First-principles data

crystal  space group  system  expt.  theory  result
K3Cu2MgF9  #125  -  -  r2SCAN meta-GGA  density ρ 3.74 g cm⁻³; energy relative to the most stable decomposition products 5 meV/atom; cohesive energy per atom 4.11 eV/atom
Sc4TaV3Ir8Sb8  #81  -  -  r2SCAN meta-GGA  B0 162 GPa
Ac2O3  #12  -  -  DFT (PBEsol)  shear modulus G 43 GPa; elastic modulus (E) 114 GPa
TlPbF3  #160  -  -  HSE06 hybrid DFT  assured electron complexity factor (HSE06) 3; assured electron density-of-states effective mass (HSE06) 2.13 m_e; HSE06 minimum same-k energy spacing from the lowest conduction band to the next near the conduction band minimum (up to 5 eV) 0.51 eV; larger of the conduction- and valence-band DOS effective masses from HSE06 2.13 m_e
LaScGaN3  Cc  -  -  TASK  computed TASK lowest direct band gap minus fundamental band gap 0.00 eV
K3BiTe3  P213  -  -  DD-r2SCANH with spin-orbit coupling  computed electronic band gap 2.16 eV
V5MoGe2  P-4m2  -  -  DFT (PBEsol)  logarithmic average phonon frequency ω_log 24.2 meV; London penetration depth λL in the clean limit 105 nm; clean-limit coherence length 4 nm; superconducting gap variation over the Fermi surface 30 %; electron–phonon coupling constant times mean square phonon energy 817 meV²
Zr2CO  I41/amd  -  -  r2SCAN meta-GGA  α²F-weighted log-average phonon energy from r2SCAN 28.8 meV; r2SCAN London penetration depth λL in the clean limit 41 nm; clean-limit coherence length (r2SCAN) 95 nm; Fermi-surface variation of the superconducting energy gap Δ calculated with r2SCAN 57 %; electron–phonon coupling constant times mean square phonon energy in r2SCAN 863 meV²
OsPtP4  #14  -  -  r2SCAN meta-GGA  net magnetization 0.00 μB per atom
Rb4Pd2PoSe2S  #51  -  -  vdW-DF3-opt2  net magnetization 0.00 μB per atom
KInBr2  #11  gap: HSE06, wavelength: 589, thickness: 500  -  r2SCAN+rVV10 with independent particles and HSE06's gap, at long wavelengths  long-wavelength refractive index (IPA) 2.18; long-wavelength birefringence in the independent-particle approximation 1.017
NaMgCl3  Pnma  (120) surface  -  r2SCAN meta-GGA  surface energy σ 0.32 J m⁻²
La3Mg  #123  -  -  r2SCAN, harmonic  lowest zone-center optical phonon frequency from r2SCAN (imaginary modes shown as negative) 52 cm-1; ω_max(Γ) (r2SCAN, no LO-TO splitting) 191 cm-1; lowest cell-doubling phonon frequency (r2SCAN, negative if imaginary) -28 cm-1; wavenumber of the largest imaginary mode at the r²SCAN level (written as negative, 0 if absent) -28 cm-1; r²SCAN maximum phonon frequency ω_max 194 cm-1
antipolar orthorhombic ZrO2  -  (101) facet  ZrO2 (phase not stated): mean surface energy 0.6 J/m²  r2SCAN meta-GGA  surface energy σ 1.54 J m⁻²
Au2InAlTe4  #23  temperature: 300  -  r2SCAN+rVV10  c-axis phonon thermal conductivity κph at T = 300 K (Boltzmann transport equation, r²SCAN meta-GGA) 1.53 W/(m·K)
Hf2ZrN4  #227  -  -  r2SCAN meta-GGA  shear modulus G 95 GPa; elastic modulus (E) 250 GPa
ScZr2Ir2AgSnSb2  #44  start: r²SCAN  -  G0W0 from r2SCAN  minimum direct G0W0 band gap (r2SCAN starting point) 1.35 eV; offset of the smallest direct gap above the band gap in G0W0 starting from r2SCAN 0.21 eV
Cs8Ag  #87  -  -  r2SCAN meta-GGA  average volume per atom 102.2 Å^3/atom
ordered Sn0.2Ge0.8Se  #160  -  -  r2SCAN+rVV10  net magnetization 0.00 μB per atom
CuCrP2S6  P21/c  -  -  r2SCAN+rVV10  B0 38 GPa
YZnPO  #129  bands: hse06, direction: fastest, kelvin: 600, field: 100, length: 50  -  ensemble Monte Carlo (on r2SCAN's valleys corrected by HSE06)  peak electron drift velocity at 600 K 0.71 10⁷ cm/s; electric field to reach 90% of the maximum electron drift velocity at 600 K 240 kV/cm; percentage fall in electron velocity from its maximum on doubling the field at 600 K 9 %; electron drift velocity at 100 kV/cm and 600 K 0.37 10⁷ cm/s; electron ⟨E⟩ at 100 kV/cm, 600 K 0.133 eV; 600 K electron v_avg from x = 0 to 50 nm under an applied field of 100 kV/cm 0.36 10⁷ cm/s
MgB2N2  R-3m  temperature: 300, grain: 20  -  Boltzmann equation in the hybrid HSE06  average κL at 300 K (HSE06, BTE) 75.81 W/(m·K); smallest eigenvalue of κ_lat (HSE06, phonon BTE, T = 300 K) 57.65 W/(m·K); κph anisotropy ratio (max/min, 300 K, HSE06-BTE) 1.47; mean frequency-normalised phonon linewidth at 300 K from HSE06 Boltzmann transport 0.43 %; coherence fraction κC/κL at 300 K (HSE06, BTE) 0.30 %; directionally averaged HSE06 κL at 300 K with 20 nm grains 24.1 W/(m·K)
ordered GeSb0.5As1.5  #55  -  -  r2SCAN+rVV10  net magnetization 0.00 μB per atom
NaLi2Zr3Se4S2  #70  -  -  r2SCAN, from the optical spectrum  plasma frequency of the conduction electrons 3.39 eV
CsFeF6  #148  (11-20) facet  -  r2SCAN meta-GGA  E_vac − E_VBM 9.47 eV
Cu5CdSn2Te4Se4  P-42m  -  -  r2SCAN meta-GGA  shear modulus G 20 GPa; elastic modulus (E) 54 GPa
Al4Si3O12  #122  compare: mixture  -  DFT-LDA  V0 (LDA) 9.15 Å^3/atom; formation energy in the local density approximation -3.281 eV/atom
SiO2  P3221  temperature: 300  SiO2 (amorphous, vitreous silica): thermal conductivity 1.4 W/(m K) (298 K)  Boltzmann equation in PET-MAD, on a structure that the potential relaxed and DFT didn't  directionally averaged lattice contribution to the thermal conductivity at 300 K (MLFF + BTE) 6.80 W/(m·K); MLIP-BTE lattice thermal conductivity κL in the best-conducting direction at 300 K 10.36 W/(m·K); lowest directional lattice thermal conductivity at 300 K from the Boltzmann transport equation with a machine-learning interatomic potential 5.02 W/(m·K); lattice thermal conductivity anisotropy ratio κ_max/κ_min at 300 K (BTE, machine-learned potential) 2.07; orientation-averaged phonon thermal conductivity at 300 K excluding phonon-isotope scattering (BTE with MLIP force constants) 6.82 W/(m·K); average phonon linewidth-to-frequency ratio at 300 K from the Boltzmann transport equation with a machine-learned interatomic potential 1.97 %
PbGe4Si3  #121  -  -  r2SCAN+rVV10  shear modulus G 51 GPa; elastic modulus (E) 125 GPa
V2O5  #135  temperature: 900, bands: hse06, doping: 19  -  Boltzmann transport at a constant relaxation time (r2SCAN's bands fitted to HSE06's, with spin-orbit coupling)  S (ne = 10¹⁹ cm⁻³, T = 900 K, constant τ) -470 μV K⁻¹; electron conductivity effective mass at 900 K and a carrier concentration of 10¹⁹ cm⁻³ 1.85 m_e; Fermi surface complexity factor at an electron concentration of 10¹⁹ cm⁻³ and 900 K 0.6; maximum n-type power factor at 900 K (τ = 10 fs) 14.4 μW/(cm K²); peak thermoelectric power factor (PF) for electrons along the most favorable axis at 900 K with a constant relaxation time of 10 fs 16.1 μW/(cm K²); n-type power factor anisotropy at 900 K (best-axis peak over worst-axis value at the same doping) 1.2
Sb2TeSe2  Pnma  -  -  r2SCAN+rVV10  net magnetization 0.00 μB per atom
Ag2Zn2SiO5  #5  -  -  r2SCAN meta-GGA  shear modulus G 28 GPa; elastic modulus (E) 78 GPa